Ru(Me-amd)2(CO)2 adsorbed on Ru(0001) precovered with 5.0 O per nm² (1.59 nm² cell, Me-amd: N,N'-dimethylacetamidinate) was studied in RPBE//rev-vdW-DF2 (remark: the same calculation in rev-vdW-DF2 missed its lab check on clean surfaces), where its energy of adsorption (negative = exothermic) equals 0.35 eV and its shift in adsorption energy vs. the clean surface (positive if weaker) equals 1.13 eV.